Simulation summary

## amorphous InGaZnO4, O atom (bonded to 2 In, 1 Ga and 1 Zn; 3.31 Å from the defect) at an O vacancy holding two H (charge 0; as two H on metals; the missing O was bonded to 1 In, 1 Ga and 1 Zn; nearest metals Ga at 1.8 Å, Zn at 2.2 Å, In at 2.3 Å, Zn at 2.8 Å and Ga at 3.6 Å)
LAK on r²SCAN geometries results
remark: such values missed their lab check; a learned potential made the glass; includes a lasting rearrangement of the glass
nuclear quadrupole coupling constant C_Q of ¹⁷O: 3.06 MHz